EAM (force field) gives Co₄Ni [No. 71] (+0.8% (100) biaxial strain) a V/N of 11.8 Å³ per atom.

PET-MAD-S 1.6 (machine-learned potential) gives In₄Al₂Sb₃As₃ [No. 156] a V/N of 29.7 Å³ per atom.